DFT results

According to r2SCAN meta-GGA, an O atom (neighbours Zn at 1.96 Å (which has 4 O), Ga at 2.03 Å (5 O), In at 2.11 Å (6 O), In at 2.29 Å (5 O); 2.42 Å from the defect) at interstitial H (charge -1; as H on metal; nearest metals Ga at 1.7 Å, Zn at 2.2 Å, In at 2.2 Å, Zn at 2.8 Å and In at 3.1 Å) in amorphous oxide with a metal composition of In:Ga:Zn = 1:1:2 (remark: not checked against measurements; a learned potential made the glass; usually not the lowest form at this charge; without the cell's charged background, about 0.2 eV higher per unit of positive charge; with the core hole its sign may differ) has an O 1s BE shift (initial state only) vs. mean O BE of the defect-free film of -0.35 eV and a defect-induced initial-state shift in the O 1s binding energy of the same atom of -0.50 eV. At the r2SCAN meta-GGA level, an O atom (bonded to 4 In; 2.72 Å from the defect) at an O vacancy holding one H (charge +1; as H on metal; the missing O was bonded to 3 In; nearest metals In at 1.9 Å, In at 2.1 Å, In at 2.3 Å, In at 3.1 Å and Ga at 3.3 Å) in amorphous In-Ga-Zn oxide (In:Ga:Zn = 2:1:1) (remark: not checked against measurements; a learned potential made the glass; without the cell's charged background, about 0.2 eV higher per unit of positive charge; with the core hole its sign may differ) shows an O 1s BE shift (initial state only) vs. mean O BE of the defect-free film of -0.07 eV and a defect-induced initial-state shift in the O 1s binding energy of the same atom of 0.17 eV. According to r2SCAN meta-GGA, an O atom (bonded to 4 In; 2.78 Å from the defect) at an O vacancy holding one H (charge -1; as H on metal; the missing O was bonded to 2 In and 1 Ga; nearest metals In at 1.6 Å, Ga at 1.8 Å, In at 2.2 Å, In at 3.5 Å and In at 3.5 Å) in In-Ga-O in the amorphous phase (In:Ga at. ratio 2:1) (remark: not checked against measurements; a learned potential made the glass; it may ionize in a larger cell; metals trap two of the electrons, and in HSE06 such forms are almost never as stable as charge +1; without the cell's charged background, about 0.2 eV higher per unit of positive charge; with the core hole its sign may differ) has an O 1s BE shift (initial state only) vs. mean O BE of the defect-free film of 0.15 eV and a defect-induced initial-state shift in the O 1s binding energy of the same atom of 0.07 eV. At the r2SCAN meta-GGA level, an O atom (neighbours Ga at 1.81 Å (which has 4 O), Zn at 1.89 Å (4 O), Zn at 1.93 Å (3 O); 3.2 Å from the defect) at an O vacancy holding one H (charge -1; as H on metal; the missing O was bonded to 1 Ga and 3 Zn; nearest metals Zn at 1.7 Å, Ga at 1.8 Å, Zn at 2.1 Å, Zn at 2.1 Å and Ga at 3.4 Å) in amorphous oxide with a metal composition of In:Ga:Zn = 1:3:6 (remark: not checked against measurements; a learned potential made the glass; it may ionize in a larger cell; metals trap two of the electrons, and in HSE06 such forms are almost never as stable as charge +1; without the cell's charged background, about 0.2 eV higher per unit of positive charge; with the core hole its sign may differ) shows an O 1s BE shift (initial state only) vs. mean O BE of the defect-free film of -0.40 eV and a defect-induced initial-state shift in the O 1s binding energy of the same atom of -0.42 eV. According to r2SCAN meta-GGA, an O atom (bonded to 2 In and 1 Ga; 2.60 Å from the defect) at an O vacancy (charge 0; the missing O was bonded to 3 Ga; nearest metals Ga at 1.4 Å, Ga at 1.9 Å, Ga at 2.3 Å, In at 3.4 Å and Ga at 3.7 Å) in In-Ga-O in the amorphous phase (In:Ga at. ratio 1:1) (remark: not checked against measurements; a learned potential made the glass; with the core hole its sign may differ) has an O 1s BE shift (initial state only) vs. mean O BE of the defect-free film of -0.28 eV and a defect-induced initial-state shift in the O 1s binding energy of the same atom of 0.13 eV. At the r2SCAN meta-GGA level, an O atom (bonded to 1 In and 2 Ga; 2.69 Å from the defect) at interstitial H (charge -1; as H on metal; nearest metals Ga at 1.7 Å, In at 1.8 Å, Zn at 3.0 Å, In at 3.0 Å and Zn at 3.1 Å) in amorphous oxide with a metal composition of In:Ga:Zn = 2:1:2 (remark: not checked against measurements; a learned potential made the glass; usually not the lowest form at this charge; includes a lasting rearrangement of the glass; without the cell's charged background, about 0.2 eV higher per unit of positive charge; with the core hole its sign may differ) shows an O 1s BE shift (initial state only) vs. mean O BE of the defect-free film of 0.26 eV and a defect-induced initial-state shift in the O 1s binding energy of the same atom of -0.17 eV. According to r2SCAN meta-GGA, an O atom (bonded to 3 In; 2.87 Å from the defect) at an O vacancy (charge +2; the missing O was bonded to 4 In; nearest metals In at 2.4 Å, In at 2.5 Å, In at 2.5 Å, In at 2.7 Å and Zn at 3.5 Å) in In-Zn-O in the amorphous phase (In:Zn at. ratio 2:1) (remark: not checked against measurements; a learned potential made the glass; without the cell's charged background, about 0.2 eV higher per unit of positive charge; with the core hole its sign may differ) has an O 1s BE shift (initial state only) vs. mean O BE of the defect-free film of 0.07 eV and a defect-induced initial-state shift in the O 1s binding energy of the same atom of 0.36 eV. At the r2SCAN meta-GGA level, an O atom (bonded to 3 Ga; 3.75 Å from the defect) at interstitial H (charge +1; as a hydroxyl; nearest metals Ga at 2.5 Å, In at 2.6 Å, Ga at 2.6 Å, In at 2.6 Å and Ga at 2.7 Å) in amorphous In-Ga oxide (In:Ga = 1:5) (remark: not checked against measurements; a learned potential made the glass; without the cell's charged background, about 0.2 eV higher per unit of positive charge; with the core hole its sign may differ) shows an O 1s BE shift (initial state only) vs. mean O BE of the defect-free film of 0.24 eV and a defect-induced initial-state shift in the O 1s binding energy of the same atom of 0.16 eV.